DFT results

When Ni3MnO4 (space group R-3m) is calculated with derived from r²SCAN+U and from harmonic phonons (PBEsol), the harmonic volumetric specific heat at 298 K calculated with PBEsol is 3.73 MJ/(m³·K).